α-cristobalite SiO2(101) with 4.9 single silanols per nm², surface O atom (bonded to Si, and to Si of the adsorbate; 0.1 Å above the adsorbate-free surface's top heavy atom) beside the adsorbed product of the step O-SiH(NMe2)2* → O-SiH2(NMe2)* + MeN=CH2 (earlier: SiH(NMe2)3 binds at O-H and loses NMe2 as HNMe2), coverage 0.61 per nm² by r2SCAN on r2SCAN+rVV10 geometries (remark: the product may have lower forms) → ground-state q_Bader(O) -1.63 e, O Bader charge (core-hole state, incl. hole charge) -0.91 e
hydroxylated (-111) face of monoclinic-phase HfO2 bearing 2.3 terminal and 2.3 bridging OH groups per square nanometer, O atom (in ClOS; bonded to S, and to Hf of the surface) of reacted SOCl2 (split into ClOS (on Hf and O) and Cl (on Hf)), at a coverage of 0.76/nm² by r2SCAN on r2SCAN+rVV10 geometries (remark: other products may be lower) → ground-state q_Bader(O) -1.26 e, O Bader charge (core-hole state, incl. hole charge) -0.75 e, adsorbate Bader electron gain in the core-hole state (overstates charge transfer) 0.31